## Ag$_{9}$Li in P4/mmm, no. 123
r2SCAN results
remark: without LO-TO splitting
top optical phonon: 334 cm⁻¹

## In$_{3}$AlAs$_{2}$Sb$_{2}$ in Cmm2, no. 35, -0.5% uniaxial strain parallel to [010]
r2SCAN results
volume: 30.1 Å³ per atom

## RuNi$_{2}$Cu in P$\bar{6}$m2, no. 187
MACE-MPA-0 (machine-learned potential) results
bulk modulus: 185 GPa

## ZrCoAs in F-43m, -2.4% biaxial strain in the (001) plane
r2SCAN results
lowest optical phonon at the zone centre (negative if imaginary): 207.6 cm⁻¹
mean lattice thermal conductivity at 300 K: 24.32 W/(m K)
lattice thermal conductivity across the c axis at 300 K: 25.08 W/(m K)
lattice thermal conductivity along the c axis at 300 K: 22.80 W/(m K)
mean lattice thermal conductivity at 300 K with a single isotope of each element: 25.14 W/(m K)

## BeCdSeTe in I2$_{1}$2$_{1}$2$_{1}$, no. 24
PBEsol results
volume: 24.5 Å³ per atom

## Rb$_{3}$K$_{3}$TeS$_{2}$Se$_{3}$ in R3, no. 146, -0.75% uniaxial strain parallel to [1$\bar{1}$00]
r2SCAN results
remark: without LO-TO splitting
top optical phonon: 360 cm⁻¹

## SnSiO$_{4}$ in I$\bar{4}$, no. 82
HSE12 results
calculated smallest direct gap: 5.977 eV

## Ta$_{2}$Nb in P4/nmm, no. 129
HSE06 results
lowest optical phonon at the zone centre (negative if imaginary): 52.26 cm⁻¹